First-principles data

With r2SCAN, we obtain for ordered Ba$_{0.5}$Ca$_{0.5}$CdF$_4$ [No. 47] a magnitude of the Ca quadrupole coupling constant of 1.52 MHz, a max. NQR freq. (Ca) of 0.305 MHz, a V$_{zz}$(Cd) of 1.39 ×10²¹ V/m² and a η of the EFG at Cd of 0.39.